DFT results

Compound & Symmetry & Case & Theory & Remark & Result \\
\hline
aluminum interstitial in amorphous GeSe & - & charge state +1, E_F at midgap, averaged over the lowest-energy site of each cell & DD-PBE0 on r²SCAN geometries & not checked against measurements; a learned potential made the glass & solution energy referenced to the isolated Al atom -4.29 eV \\
MoN & Pnma & Au on N's site & DFT-r2SCAN & not checked against measurements; the perfect host can distort, which makes this less sure & E_sol(Au) vs. bulk Au and N₂ 7.51 eV \\
non-crystalline Sc₂O₃ & - & one N2 molecule, guest in the most stable position of one cell, its centre 1.29 Å from the nearest atom of the empty glass, nearest guest–host pair N–Sc at 2.36 Å & rev-vdW-DF2 on r²SCAN+rVV10 geometries & not checked against measurements; a learned potential made the glass; bonds of the glass change; for the intact gas, which may also react with the glass & solution energy (relative to the free gas, negative if bound) 1.89 eV \\
hexagonal palladium silicide & P6̄2m & point defect Ca_Si, lowest-energy inequivalent site & PBEsol on r²SCAN geometries & not checked against measurements & heat of solution of calcium (references: bulk Ca and bulk Si) 1.35 eV \\
cubic cobalt disilicide & Fm3̄m & point defect Heᵢ, He(g) → He at the minimum-energy site, neighbors: 8 Si, 6 Co & RPBE on rescaled r²SCAN geometries & not checked against measurements & heat of solution without zero-point correction 2.07 eV; ΔE_sol (with r2SCAN ZPE correction) 2.20 eV \\
titanium interstitial in amorphous Si₃N₄ & - & charge state +2, E_F at midgap, averaged over the lowest-energy site of each cell & PBEsol on r²SCAN geometries & not checked against measurements; a learned potential made the glass; the guest binds to a flaw of the glass in some cells; charge or spin leaves the guest in some cells; this method may prefer other sites & formation energy in the Ti-rich limit (bulk Ti reference) 0.20 eV; solution energy referenced to the isolated Ti atom -5.62 eV \\
Os & P63/mmc & Li on Os's site & PBEsol on r²SCAN geometries & not checked against measurements & Li defect formation energy (reference: elemental bulk Li) 1.40 eV \\
rhodium interstitial in amorphous Zn₂SiO₄ & - & charge state +2, E_F at midgap, averaged over the lowest-energy site of each cell & r²SCAN+rVV10 on r²SCAN geometries & not checked against measurements; a learned potential made the glass & formation energy in the Rh-rich limit (bulk Rh reference) 1.93 eV; solution energy referenced to the isolated Rh atom -3.86 eV \\
extra yttrium atom in fluorosilicate glass (SiOF) with F content of 7% & - & charge state +3, E_F at midgap, averaged over the lowest-energy site of each cell & DD-PBE0 on r²SCAN geometries & not checked against measurements; the glass is a bond-switching model & solution energy referenced to the isolated Y atom -4.89 eV \\
non-crystalline Y₂Si₂O₇ & - & one He atom, guest in the most stable position of one cell, its centre 2.57 Å from the nearest atom of the empty glass, nearest guest–host pair He–O at 2.60 Å & r²SCAN on r²SCAN+rVV10 geometries & not checked against measurements; a learned potential made the glass & solution energy (relative to the free gas, negative if bound) 0.08 eV \\
tetragonal TiAlN₂ & I4₁/amd & point defect Rh_N, atomically ordered alloy & RPBE on r²SCAN geometries & not checked against measurements & E_sol(Rh) vs. bulk Rh and N₂ 6.96 eV \\
silver interstitial in amorphous Al₂O₃ & - & for q = 0, averaged over cells with only the lowest-energy site of each counted & PBEsol on r²SCAN geometries & not checked against measurements; a learned potential made the glass; the glass settled further in some cells & formation energy in the Ag-rich limit (bulk Ag reference) 2.58 eV; solution energy referenced to the isolated Ag atom -0.50 eV \\